First-principles data

Crystal, Space group, Functional, Result
Sn2InCa3, No. 123, r2SCAN, bare Drude plasma energy 5.52 eV; minimum unscreened plasma energy over polarizations 3.92 eV; lowest plasmon energy 11.65 eV; localised surface plasmon Q factor (−ε_1/ε_2) for 633 nm light 1.3; α_s (opaque sample) 29 %; luminous transmittance of a 10 nm thick film 46 %
AlMo14Nb, No. 65, r2SCAN, bare Drude plasma energy 4.78 eV; minimum unscreened plasma energy over polarizations 4.16 eV; lowest plasmon energy 11.76 eV; localised surface plasmon Q factor (−ε_1/ε_2) for 633 nm light 0.09; α_s (opaque sample) 34 %; luminous transmittance of a 10 nm thick film 15 %
GaZrPt2, No. 63, r2SCAN, bare Drude plasma energy 3.74 eV; minimum unscreened plasma energy over polarizations 2.05 eV; lowest plasmon energy 14.40 eV; α_s (opaque sample) 48 %; luminous transmittance of a 10 nm thick film 21 %; width of the hyperbolic frequency range 0.48 eV
Ag4BaGe, No. 63, r2SCAN, bare Drude plasma energy 2.81 eV; minimum unscreened plasma energy over polarizations 2.38 eV; lowest plasmon energy 8.76 eV; localised surface plasmon Q factor (−ε_1/ε_2) for 633 nm light 0.44; α_s (opaque sample) 41 %; luminous transmittance of a 10 nm thick film 33 %
RbTaTe3, P63/mmc, r²SCAN+rVV10, bare Drude plasma energy 1.37 eV; minimum unscreened plasma energy over polarizations 1.28 eV; lowest plasmon energy 14.46 eV; localised surface plasmon Q factor (−ε_1/ε_2) for 633 nm light 0.14; α_s (opaque sample) 63 %; luminous transmittance of a 10 nm thick film 61 %
Zn3CuPd, No. 62, r2SCAN, bare Drude plasma energy 7.38 eV; minimum unscreened plasma energy over polarizations 7.03 eV; lowest plasmon energy 12.58 eV; localised surface plasmon Q factor (−ε_1/ε_2) for 633 nm light 2.5; α_s (opaque sample) 22 %; luminous transmittance of a 10 nm thick film 47 %
Pd4RhCa5, No. 123, r2SCAN, bare Drude plasma energy 4.40 eV; minimum unscreened plasma energy over polarizations 3.84 eV; lowest plasmon energy 9.84 eV; localised surface plasmon Q factor (−ε_1/ε_2) for 633 nm light 1.0; α_s (opaque sample) 32 %; luminous transmittance of a 10 nm thick film 44 %
InCu2La2, No. 127, r2SCAN, bare Drude plasma energy 3.37 eV; minimum unscreened plasma energy over polarizations 3.05 eV; lowest plasmon energy 11.94 eV; localised surface plasmon Q factor (−ε_1/ε_2) for 633 nm light 0.07; α_s (opaque sample) 42 %; luminous transmittance of a 10 nm thick film 28 %
MnYSi, No. 129, r2SCAN, bare Drude plasma energy 1.09 eV; minimum unscreened plasma energy over polarizations 0.99 eV; lowest plasmon energy 15.48 eV; α_s (opaque sample) 51 %; luminous transmittance of a 10 nm thick film 27 %; width of the hyperbolic frequency range 0.00 eV
Zn5Ni2Y4, No. 10, r2SCAN, bare Drude plasma energy 3.92 eV; minimum unscreened plasma energy over polarizations 3.19 eV; lowest plasmon energy 12.92 eV; localised surface plasmon Q factor (−ε_1/ε_2) for 633 nm light 0.62; α_s (opaque sample) 34 %; luminous transmittance of a 10 nm thick film 32 %
MnCrNb2, No. 123, r2SCAN, bare Drude plasma energy 5.92 eV; lowest plasmon energy 11.18 eV; α_s (opaque sample) 39 %; luminous transmittance of a 10 nm thick film 11 %; width of the hyperbolic frequency range 0.00 eV; ⟨ε_2^inter⟩ (800–2500 nm) 28
Cu2HfMg, No. 225, r2SCAN, bare Drude plasma energy 5.07 eV; lowest plasmon energy 13.70 eV; localised surface plasmon Q factor (−ε_1/ε_2) for 633 nm light 0.44; α_s (opaque sample) 41 %; luminous transmittance of a 10 nm thick film 44 %; ⟨ε_2^inter⟩ (800–2500 nm) 33
Cu3PtY2, No. 25, r2SCAN, bare Drude plasma energy 4.78 eV; minimum unscreened plasma energy over polarizations 3.94 eV; lowest plasmon energy 12.11 eV; localised surface plasmon Q factor (−ε_1/ε_2) for 633 nm light 0.76; α_s (opaque sample) 35 %; luminous transmittance of a 10 nm thick film 38 %
Zn9Ni2Y, No. 141, r2SCAN, bare Drude plasma energy 3.19 eV; minimum unscreened plasma energy over polarizations 2.99 eV; lowest plasmon energy 12.96 eV; localised surface plasmon Q factor (−ε_1/ε_2) for 633 nm light 0.26; α_s (opaque sample) 35 %; luminous transmittance of a 10 nm thick film 22 %
ScMgAuIn, F-43m, r2SCAN, bare Drude plasma energy 5.55 eV; lowest plasmon energy 12.22 eV; localised surface plasmon Q factor (−ε_1/ε_2) for 633 nm light 0.01; α_s (opaque sample) 40 %; luminous transmittance of a 10 nm thick film 31 %; ⟨ε_2^inter⟩ (800–2500 nm) 27
thiospinel CoNi2S4, No. 227, r2SCAN, bare Drude plasma energy 2.73 eV; lowest plasmon energy 21.89 eV; α_s (opaque sample) 51 %; luminous transmittance of a 10 nm thick film 28 %; ⟨ε_2^inter⟩ (800–2500 nm) 22